Computed values

We ran r2SCAN+rVV10 on the reaction N-H* + Ge(OMe)4 → N-Ge(OMe)3* + MeOH (first ligand exchange) on NH2/NH-terminated β-Si3N4(0001) (6.0 and 6.0 nm⁻², respectively) (simulation cell of area 1.50 nm²) and found that its Ge–N interatomic distance for the new bond in the product structure is 1.79 Å.